First-principles data

Sn2Cd3TeI6Br2 (space group P-3m1, No. 164) was studied in r2SCAN+rVV10, where its bulk modulus equals 20 GPa.